When gas-phase negative ion formation via e⁻ + GeOI → GeI⁻ + O is calculated with r2SCAN-D4//ωB97X-D3(BJ) (remark: not checked against measurements), the thermodynamic threshold energy at 0 K is 2.79 eV. We ran B2GP-PLYP-D3(BJ)//ωB97X-D3(BJ) on gas-phase OH⁺ formation via e⁻ + C₂F₅CH₂OH → CF₃CF₂CH₂ + OH⁺ + 2e⁻ (parent molecule: 2,2,3,3,3-pentafluoro-1-propanol) (remark: this method's mean absolute error is over its lab check's limit) and found that its thermodynamic threshold energy at 0 K is 16.81 eV. When the gas-phase electron–ZrF₃Cl collision process yielding the ZrF₂Cl⁺ fragment ion, a neutral F atom and 2 free electrons is calculated with r2SCAN-D4//ωB97X-D3(BJ) (remark: not checked against measurements), the thermodynamic threshold energy at 0 K is 14.49 eV. We ran ωB97M-V//ωB97X-D3(BJ) on the gas-phase dissociative electron attachment e⁻ + CrCp2 → CrCp + Cp⁻ (remark: not checked against measurements) and found that its thermodynamic threshold energy at 0 K is 2.03 eV.